[LAK on r²SCAN geometries] ZnO (P63mc) with Ta on 2.78% of the Zn sites (1.2×10²¹ cm⁻³), periodic array of neutral dopants, at the undoped r2SCAN lattice, site symmetry 3m, no spin-orbit coupling (remark: not checked against measurements; its carriers are neither clearly free nor bound): center of the conduction-band Ta d level relative to the valence band edge = 4.19 eV, bottom of the Ta d level in the conduction band, measured from the valence band maximum = 3.89 eV, high-energy edge of the tantalum d level in the conduction band, measured from the top of the valence band = 4.80 eV, occupancy of the Ta d level in the conduction band = 0.0 %, degree of localisation on Ta of the Ta d level in the conduction band = 45 %
[r²SCAN] Ta-doped InGaZnO4 (R3m, 11.1% of In sites substituted, 1.4×10²¹ cm⁻³), crystalline, Ga and Zn in distinct layers, ordered neutral dopants, lattice constants fixed at pristine r2SCAN values, SOC neglected (remark: not checked against measurements; its carriers are neither clearly free nor bound): center of the conduction-band Ta d level relative to the valence band edge = 3.68 eV, bottom of the Ta d level in the conduction band, measured from the valence band maximum = 3.37 eV, high-energy edge of the tantalum d level in the conduction band, measured from the top of the valence band = 4.20 eV, occupancy of the Ta d level in the conduction band = 0.0 %, degree of localisation on Ta of the Ta d level in the conduction band = 59 %